Calculated properties

transition-state theory on optB88-vdW//r2SCAN+rVV10 (no better than guessing on published processes) run on uncovered W(110) vs. NH2/NH-terminated amorphous Si3N4 (4.3 and 4.3 per nm² respectively), initial uptake of Si2Cl6 after the inhibitor aniline (100 Pa; a full layer wherever it stays), gas-phase precursor at a pressure of 10 Pa (remark: r2SCAN+rVV10 missed its lab check on sticking probabilities; first steps on ideal surfaces, not a film's selectivity; one patch of a glass that a learned potential made; the slab has a lower form; this approach missed its lab check on selectivity; uptake on W(110) is rough) finished: log10 of the uptake selectivity for W(110) over Si3N4 (ratio of rates) at 250 °C = 0.9